DFT results

According to r2SCAN+rVV10, Tl3MoO4(HTeO3)·2H2O (space group P-1, #2) has a ρ of 5.85 g/cm³, a signed distance to the hull of all other phases (positive above) of 56 meV per atom and a cohesive energy Ec of 4.02 eV/atom.

At the r2SCAN level, Ca2YO3 (space group C2/m, #12) shows a smallest principal plasma frequency ħω_p of 4.52 eV, an α_sol (flat surface) of 33 %, a −ε1/ε2 at 633 nm of 2.64, a R(633 nm) of 73 %, a visible light transmittance of a film 10 nm thick of 92 % and a variation of reflectance R with polarisation at 633 nm of 20 points.

At the a calculation of masses (PBEsol's bands fitted to HSE06's, without spin-orbit coupling) level, Ca2ThP2Br2 (space group R-3m, #166) shows an assured HSE06 electron DOS effective mass of 2.51 m0.

At the r2SCAN with independent particles and HSE06's gap, at 589 nm level, K2PdC2 (space group Immm, #71) (gap: HSE06, wavelength: 589, thickness: 500) shows a RI at 589 nm of 3.07 and a birefringence at 589 nm of 2.350.

At the r2SCAN level, lithium fluoride (space group R3m, #160) shows a max. k_t² of 21.7 %, a maximum longitudinal piezoelectric strain coefficient of 24.8 pC/N, a piezoelectric coefficient e33 along the direction of its maximum of 0.92 C m⁻², a maximum effective transverse piezoelectric coefficient e31,f of 0.93 C m⁻², a largest g33 over all crystal orientations of 344.9 mV m/N and a maximum piezoelectric energy-harvesting FOM (e31,f)²/(ε_0ε_r) of 16.7 GPa.

At the PBE level, HgF2 (space group P42/mnm) shows a calculated band gap of 1.93 eV.

At the r2SCAN level, Be(N3)Cl (space group C2/m, #12) shows an electronic dielectric constant of 2.69.

At the r2SCAN level, LuNbO4 (space group P2/c) shows a total magnetic moment per atom of 0.00 μ_B/atom.

According to r2SCAN, Na2ZnTiO4 (space group P2/c, #13) (remark: without LO-TO splitting) has a highest-frequency Γ mode without LO–TO splitting of 642 cm^-1.

At the r2SCAN level, Hf2NiRh4Pt (space group P4/mmm) shows a ρ of 14.33 g/cm³, a signed distance to the hull of all other phases (positive above) of 3 meV per atom, a cohesive energy Ec of 6.42 eV/atom and a N(EF) of 0.64 per eV per atom.

According to r2SCAN+D4, averaged at 300 K, CdSb2S3I2 (space group C2/m, #12) has a mean hole effective mass mh* of 0.79 m0.

At the HSE06 level, ZnAlSbSe (space group Pmm2, #25) shows a formation energy of -0.56 eV/atom.